DFT results

PBE run on α-cristobalite silica finished: relative total energy (P6222 phase taken as zero) = -9.89 meV/atom